DFT results

At the LDA level, the (11-20) surface plane of Ga2NAs (No. 160) (5.4 Å film) shows an electron affinity of 4.8 eV.